Task: estimate the HSE06 result for AgCd2InS4 (I-42m, no. 121).
Answer: formation energy -0.65 eV per atom

Task: estimate the r²SCAN result for WPd6Ga (P4/mmm, no. 123) ((100) plane strained biaxially by +2%, remaining dimensions unchanged).
Answer: density of states within about 0.2 eV of the Fermi level 0.683 states/eV per atom, energy relative to the unstrained cell 15.15 meV/atom and mean in-plane stress, positive in tension 7.760 GPa

Task: estimate the PBEsol result for HgMnSSe (Cm, no. 8) (in the HgZnSSe lattice).
Answer: magnetic moment 1.24 μB per atom

Q: What does r²SCAN+D3(BJ) give for C2I4O2Pt2 (C2/c, no. 15) (pressure: 1 GPa)?
A: The lattice constant a is 10.37 Å, the lattice constant b is 8.673 Å, the lattice constant c is 12.67 Å, the density is 5.969 g/cm³, the mean distance to the nearest neighbour is 1.877 Å and the shortest distance from I to its first shell of neighbours is 2.623 Å.

Q: What does PBEsol give for Sn4SSeTe2 (C2/m, no. 12)?
A: The volume is 27.7 Å³ per atom.

Task: estimate the PET-OMat-S (machine-learned potential) result for K3AuSn4 (Pmmn, no. 59).
Answer: volume 37.6 Å³ per atom

Q: What does PBEsol give for BaNaBiS3 (P21/m, no. 11)?
A: The hole mass (harmonic mean over directions) is 0.922 m_e.

Task: estimate the PBEsol result for LaAlP2O6 (R-3m) (at 10 GPa) (remark: doubtful).
Answer: hole mass (harmonic mean over directions) 2.928 m_e